Calculated properties

We ran CCSD(T)//ωB97X-D3(BJ) on the vapor-phase elimination of atomic F from ZrF2(NH2) to give ZrF(NH2) (remark: not checked against measurements; a ground state's spin is unsure) and found that its bond dissociation energy (BDE) at 0 K is 7.08 eV. When Ru(0001) with 25% of its top-layer atoms replaced by Co is calculated with PBEsol (remark: the added element's arrangement is assumed), the work function Φ is 5.07 eV. We ran r2SCAN+rVV10 on the clean p(2×2)-reconstructed Ge(100) surface with asymmetric (buckled) dimers after uptake of 3.1 O atoms/nm² (surface area of 1.28 nm² per cell) (remark: a rebuilt layer, which a real surface needn't reach) and found that its number of back bonds broken in the simulation cell is 5. When the vapor-phase elimination of atomic F from IrF6 to give IrF5 is calculated with PBE0-D3(BJ)//ωB97X-D3(BJ) (remark: not checked against measurements; includes a large, rough spin-orbit shift), the bond dissociation energy (BDE) at 0 K is 3.08 eV. When HfO2 (hafnium dioxide) (P21/c) (tensile loading ∥ [101], lateral and shear stresses relaxed, baddeleyite structure, a < b < c, monoclinic angle β = 100°) is calculated with r2SCAN, the smallest Christoffel matrix eigenvalue ρv² over all directions at 5% tensile strain is 35.4 GPa. We ran rev-vdW-DF2 on the elementary step CH3O* → CH3* + O* at the Al/Rh-terminated (110) surface of RhAl (remark: this method missed its lab check) and found that its forward activation barrier from the adsorbed reactant is 1.32 eV. We ran detailed balance with unit sticking on rev-vdW-DF2 on HCN adsorbed on Al-terminated Al3Ta(110) (remark: this method missed its lab check on binding energies) and found that its log10 of the rate constant for desorption in s⁻¹ at 200 °C is 3.3, its log10 of the rate constant for desorption in s⁻¹ at 300 °C is 5.7 and its log10 of the rate constant for desorption in s⁻¹ at 400 °C is 7.4. We ran harmonic transition-state theory on RPBE//rev-vdW-DF2 on H atom transfer from adsorbed CH2CHCHC to the Si-terminated (112) surface of tetragonal WSi2, leaving CHCHCHC* (remark: the surface itself rearranges) and found that its base-10 logarithm of the forward reaction rate constant in s⁻¹ at 200 °C is -1.8, its base-10 logarithm of the forward reaction rate constant in s⁻¹ at 300 °C is 0.7 and its base-10 logarithm of the forward reaction rate constant in s⁻¹ at 400 °C is 2.6. We ran PBEsol on migration of the Mg interstitial in HfZrO4 (hafnium zirconate) (Pc) (an ordered alloy, path: the lowest for long-range travel along one line, charge +2) (remark: a rival form or path lies close; not checked against measurements) and found that its volume of migration, defined as +∂Em/∂p is -1.1 Å³, its ∂Em/∂ε_biax in the (001) plane, tensile strain positive is 15 meV/% and its strain sensitivity of the diffusion (migration) barrier, ∂Em/∂ε, uniaxial stress along [100], tension positive is -18 meV/%. When SiHI adsorbed on Si-terminated IrSi(011) (axes b < a < c) is calculated with optB88-vdW//rev-vdW-DF2 (remark: the same calculation in rev-vdW-DF2 missed its lab check), the formation energy referenced to gas-phase SiH4, HI and H2 is -2.38 eV. We ran r2SCAN+rVV10 on wurtzite AlN with 16.7% Zn and 16.7% Zr on the cation sublattice (film orientation (0001), +1% biaxial strain, Al32Zn8Zr8N48 simulation cell, one quasi-random structure) (remark: this method missed its lab check) and found that its high-frequency relative permittivity ε∞ perpendicular to c is 5.25 and its ε∞ (E ∥ c) is 5.44. We ran r2SCAN on a Zn atom (with a share of the trapped electrons; neighbours O at 1.91, 2.04 and 2.12 Å; nearest metal In at 2.48 Å; 2.24 Å from the defect) at interstitial H (charge -1; as a hydroxyl; nearest metals Zn at 2.2 Å, Zn at 2.4 Å, In at 2.8 Å, Ga at 2.9 Å and Zn at 3.1 Å) in amorphous InGaZnO4 (remark: not checked against measurements; a learned potential made the glass; metals trap two of the electrons, and in HSE06 such forms are almost never as stable as charge +1; includes a lasting rearrangement of the glass; without the cell's charged background, about 0.2 eV higher per unit of positive charge; with the core hole its sign may differ) and found that its Zn 1s XPS binding energy shift (initial-state approximation) referenced to the mean of all Zn sites in the defect-free film is 0.58 eV and its initial-state ΔBE(Zn 1s) vs. the same atom without the defect is 1.06 eV. We ran ωB97M-V//ωB97X-D3(BJ) on gaseous Al(PH3)⁻ (anion of: (phosphine)aluminium) and found that its lowest-energy spin multiplicity is 3. When the reaction HCl(g) → HCl(surface, split or whole) on α-quartz SiO2(0001) with 9.7 geminal silanols per nm², after adsorbing 5.6 HCl per nm² (1.44 nm² cell) is calculated with HSE06//r2SCAN+rVV10 (remark: not checked against measurements), the average reaction energy from zero to this coverage is -0.15 eV and the mean ΔE_rxn from 4.2 nm⁻² up to this coverage is -0.05 eV. We ran r2SCAN+rVV10 on Gd-doped wurtzite GaN with Gd on 16.7% of cation sites ((0001) film, equibiaxial strain -3%, one SQS realization (Ga40Gd8N48), single polarization domain) (remark: not checked against measurements) and found that its e33 piezoelectric coefficient is 0.55 C/m², its e31 piezoelectric coefficient is -0.70 C/m², its e15 piezoelectric coefficient is -0.58 C/m² and its e31,f piezoelectric coefficient of a substrate-clamped film is -0.90 C/m². When NH2 on CoSi(100) with mixed Co/Si termination (in-plane cell area 1.17 nm²) is calculated with r2SCAN+rVV10//rev-vdW-DF2 (remark: not checked against measurements; the surface itself rearranges; the slab's lower magnetic state isn't used), the adlayer formation energy per adsorbate at 8.5/nm², with gaseous NH3 and H2 as reference states is -0.52 eV, the adlayer formation energy per adsorbate at 10.2/nm², with gaseous NH3 and H2 as reference states is -0.43 eV and the adlayer formation energy per adsorbate at 11.1/nm², with gaseous NH3 and H2 as reference states is -0.33 eV. We ran r2SCAN ΔSCF on the O atom (of those within 4 Å) whose 1s level changes most at an O vacancy holding one H (charge -1; with two electrons trapped on metals) in amorphous In-Ga-Zn oxide (In:Ga:Zn = 2:1:3) (remark: not checked against measurements; a learned potential made the glass; without the cell's charged background, about 0.2 eV higher per unit of positive charge; some sites may ionize in a larger cell; some sites include a lasting rearrangement of the glass; most sites are probably less stable than at charge +1) and found that its ΔEB(O 1s) relative to the O average in the defect-free film (mean of 6 sites) is -0.26 eV, its lowest O 1s core-level shift among 6 sites, relative to the mean O 1s binding energy of the defect-free film is -0.85 eV and its O 1s binding energy minus its mean over O atoms in the defect-free film, highest of 6 sites is 0.27 eV. When the reaction BC* → B* + C* on Si-terminated NbSi2(10-12) is calculated with r2SCAN+rVV10//rev-vdW-DF2 (remark: the same calculation in rev-vdW-DF2 missed its lab check; the saddle has no imaginary mode on a rigid slab; the surface itself rearranges; the barrier may be too low, as DFT didn't follow the whole path), the forward activation barrier from the adsorbed reactant is 1.48 eV. When Ni2ScAl (Fm-3m) (r²SCAN geometry) is calculated with LAK + Boltzmann transport with a constant mean free path (remark: not checked against measurements), the transverse ordinary magnetoresistance Δρ/ρ0 (three-axis mean, B × mean free path = 100 T·nm) is 0.73 %, the transverse ordinary magnetoresistance Δρ/ρ0 (three-axis mean, B × mean free path = 1000 T·nm) is 23 %, the ordinary (orbital) longitudinal magnetoresistance averaged over three axes at a field–mean-free-path product of 100 T nm is 0.19 % and the ordinary (orbital) longitudinal magnetoresistance averaged over three axes at a field–mean-free-path product of 1000 T nm is 3.9 %. When dissociation of adsorbed SiF3CH3 into SiF2CH3* and F* on Si-terminated Mo3Si(110) is calculated with harmonic transition-state theory on rev-vdW-DF2 (remark: this method missed its lab check on barriers), the base-10 logarithm of the forward reaction rate constant in s⁻¹ at 200 °C is 2.4, the base-10 logarithm of the forward reaction rate constant in s⁻¹ at 300 °C is 4.1, the base-10 logarithm of the forward reaction rate constant in s⁻¹ at 400 °C is 5.2, the log10 of the reverse rate constant in s⁻¹ at 300 °C, per site at unit coverages is 3.8 and the reactive sticking coefficient at 300 °C (log10) is -9.0. We ran transition-state theory on r2SCAN+rVV10 (no better than guessing on published processes) on the initial uptake of MoCl5 with no inhibitor on bare Mo(110) versus β-Si3N4(0001) with 6.0 OH and 6.0 NH per nm² (precursor at 10 Pa) (remark: this method missed its lab check on sticking probabilities; first steps on ideal surfaces, not a film's selectivity; the limits are for a further step that takes 1 s or no time; the slab has a lower form; this approach missed its lab check on selectivity; uptake on Mo(110) may be too high; uptake on hydroxylated Si3N4 may be too high) and found that its lower limit of log10 of the uptake rate on Mo(110) over that on hydroxylated Si3N4 at 250 °C is 0.0 and its upper bound of log10 of the Mo(110)-to-hydroxylated-Si3N4 uptake-rate ratio at 250 °C is 4.8. We ran PBEsol on HSE06 geometries on Ta_i in Si (elemental silicon) (charge +2, spin 3/2, about Td symmetry, nucleus: Si with 4 Si at 2.34 to 2.44 Å and 1 Ta at 2.49 Å, 2.49 Å from the atom with the most spin, mean of 4 alike) (remark: sensitive to the k-mesh; the isotropic part lacks core polarization) and found that its Si-29 contact hyperfine constant is -4.23 MHz and its silicon-29 dipolar hyperfine coupling constant (A∥ − A_iso)/2 is 0.25 MHz. When the C–C scission C2(a) → 2 C(a) on the Cu(111) slab is calculated with r2SCAN+rVV10//rev-vdW-DF2 (remark: not checked against measurements), the energy of reaction with all species adsorbed separately is 3.19 eV. We ran PBEsol + defect scattering theory on Al on Ti's site in Al2Ti (Cmmm) (with the a axis shorter than b) (remark: not checked against measurements) and found that its Δρ0,avg/c in the dilute limit is 39.0 μΩ cm per at.%.